Computed values

cubic Ba3SnO(110) on spinel magnesium scandium sulfide (110); r²SCAN+rVV10; shortest interatomic distance across the interface: 1.91 angstrom; interface dipole (ID): -2.37 eV
thallium(0001) in contact with iridium monosilicide (011); r²SCAN+rVV10; ideal work of separation (W_sep): 1.47 J m⁻²; work of adhesion (limited to the metal's work of cohesion): 0.94 J m⁻²; contact angle: 0 °; interfacial separation: 2.11 angstrom
iridium monosilicide on a silicon(001) substrate, with As segregation; r²SCAN with HSE06 band edges (remark: this method failed its lab check); Schottky barrier height for electrons: 0.55 eV; Schottky barrier height for holes: 0.57 eV
tetragonal zinc tin phosphide (110) on cubic copper(I) bromide (110); r²SCAN+rVV10; separation work: 1.09 J m⁻²; shortest interatomic distance across the interface: 2.17 angstrom; interfacial dipole step Δ_dip: -0.06 eV
monolayer Sb2Te3 on Cu(111); r²SCAN+rVV10; unrelaxed work of adhesion: 1.184 J m⁻²; interfacial spacing: 2.31 angstrom; contact work function: 5.052 eV; ΔE_vac on adding the sheet: -0.753 eV
titanium nitride (001) in contact with Al-terminated lithium aluminate (101); r²SCAN+rVV10 with HSE06 band edges; Schottky barrier height for electrons: 1.92 eV
rhombohedral RbErS2(10-14) on rhombohedral IGZO(11-20); r²SCAN+rVV10; separation work: 1.53 J m⁻²; shortest interatomic distance across the interface: 2.19 angstrom; interface dipole (ID): -1.47 eV
aluminum on a gallium arsenide (001) substrate; DFT (r2SCAN); specific interfacial energy: 0.61 J m⁻²